Computed values

PET-OMat-S (machine-learned potential) run on PdPtCo2 (#47) finished: lowest optical phonon at the zone centre (negative if imaginary) = 91.18 cm⁻¹
PET-OMat-S (machine-learned potential) run on Be3Mg2SSe4 (#160) finished: lowest optical phonon at the zone centre (negative if imaginary) = 29.75 cm⁻¹
MACE-MPA-0+D3(BJ) (machine-learned potential) run on BiLaCa2O6 (#148) finished: lowest optical phonon at the zone centre (negative if imaginary) = 120.7 cm⁻¹
DFT (PBEsol) run on AgBC4As4 (P-43m) finished: lowest optical phonon at the zone centre (negative if imaginary) = -44.03 cm⁻¹, mean electronic relative permittivity = 4.145, onset of strong absorption (10 per μm) = 2.629 eV, reflectance at 589 nm = 21.86 %, refractive index at 589 nm = 2.756, extinction coefficient at 589 nm = 0.000
rVV10 run on C30H32N2O2 (#2), at 4 GPa (remark: doubtful: the cell isn't fully relaxed) finished: lowest optical phonon at the zone centre (negative if imaginary) = 71.38 cm⁻¹
MACE-MPA-0 (machine-learned potential) run on Ag2FeSc6 (#38) (remark: doubtful) finished: lowest optical phonon at the zone centre (negative if imaginary) = 42.13 cm⁻¹
PET-OMat-S (machine-learned potential) run on Pd2PtCa (#123) finished: lowest optical phonon at the zone centre (negative if imaginary) = 104.8 cm⁻¹
rev-vdW-DF2 run on rhombohedral S (R-3) finished: lowest optical phonon at the zone centre (negative if imaginary) = 97.68 cm⁻¹
PET-OMat-S (machine-learned potential) run on Al4Ru5Nb (#123) finished: lowest optical phonon at the zone centre (negative if imaginary) = 72.09 cm⁻¹
SevenNet-l3i5+D3(BJ) (machine-learned potential) run on C12Cl8N4S2 (#12) (remark: doubtful: it relaxed to a cell whose proportions differ from the given one's by over 8%) finished: lowest optical phonon at the zone centre (negative if imaginary) = -29.89 cm⁻¹
PET-MAD-S 1.6 (machine-learned potential) run on ScNi2 (Fd-3m), at 5 GPa finished: lowest optical phonon at the zone centre (negative if imaginary) = 126.7 cm⁻¹
r2SCAN+D3(BJ) run on SiH3BrClF (#62) finished: lowest optical phonon at the zone centre (negative if imaginary) = 26.38 cm⁻¹
PBEsol+D3(BJ) run on GaAl2P3 (P3m1) finished: lowest optical phonon at the zone centre (negative if imaginary) = 76.75 cm⁻¹
PET-OMat-S (machine-learned potential) run on AlPdSr2 (#160) finished: lowest optical phonon at the zone centre (negative if imaginary) = 73.45 cm⁻¹
SevenNet-l3i5+D3(BJ) (machine-learned potential) run on K2Ag3Br5 (C2/m) finished: lowest optical phonon at the zone centre (negative if imaginary) = 27.29 cm⁻¹
DFT (PBEsol) run on CaAgGe (P63/mmc) finished: lowest optical phonon at the zone centre (negative if imaginary) = -36.31 cm⁻¹
PET-OMat-S+D3(BJ) (machine-learned potential) run on C5H9NO3S (#1), at 3 GPa finished: lowest optical phonon at the zone centre (negative if imaginary) = 84.19 cm⁻¹
SevenNet-l3i5+D3(BJ) (machine-learned potential) run on ScBi3Sb2Te9 (P3m1) finished: lowest optical phonon at the zone centre (negative if imaginary) = 17.02 cm⁻¹
hybrid DFT (HSE06) run on MoB4 (Immm) finished: lowest optical phonon at the zone centre (negative if imaginary) = 281.8 cm⁻¹
MACE-MPA-0 (machine-learned potential) run on YLiO2 (P63/mmc) finished: lowest optical phonon at the zone centre (negative if imaginary) = 16.21 cm⁻¹
DFT-LDA run on FeLi4As2 (#71) finished: lowest optical phonon at the zone centre (negative if imaginary) = 85.08 cm⁻¹
DFT (r2SCAN) run on Ru2LaAsP (#107) finished: lowest optical phonon at the zone centre (negative if imaginary) = 88.77 cm⁻¹
PET-OMat-S (machine-learned potential) run on Co4Cu3Si (#139) finished: lowest optical phonon at the zone centre (negative if imaginary) = 114.8 cm⁻¹
DFT (PBEsol) run on BiNiNb2 (#11) finished: lowest optical phonon at the zone centre (negative if imaginary) = 44.21 cm⁻¹
GAM run on ZnCd5S4Te2 (#156) finished: lowest optical phonon at the zone centre (negative if imaginary) = 19.63 cm⁻¹
rVV10 run on CH4 (#217) (remark: doubtful: two programs disagree under rVV10) finished: lowest optical phonon at the zone centre (negative if imaginary) = 148.0 cm⁻¹
SevenNet-l3i5 (machine-learned potential) run on Cr3WP6Sb2 (#8) finished: lowest optical phonon at the zone centre (negative if imaginary) = 63.32 cm⁻¹
DFT (PBEsol) run on CsNa4Cl5 (Immm) finished: lowest optical phonon at the zone centre (negative if imaginary) = -53.76 cm⁻¹, mean electronic relative permittivity = 2.564, long-wavelength refractive index (mean over directions) = 1.601
DFT (PBEsol) run on MnZn4Se4Te (#82) finished: lowest optical phonon at the zone centre (negative if imaginary) = 65.42 cm⁻¹
DFT (PBEsol) run on BaIn6Si2 (P4/mmm) finished: lowest optical phonon at the zone centre (negative if imaginary) = 29.19 cm⁻¹
r2SCAN+D3(BJ) run on ordered GaTe0.5Se0.5 (#186), +0.8% biaxial strain in the (0001) plane finished: lowest optical phonon at the zone centre (negative if imaginary) = 21.05 cm⁻¹
hybrid DFT (HSE06) run on RuZr6Si2 (#189) finished: lowest optical phonon at the zone centre (negative if imaginary) = 92.32 cm⁻¹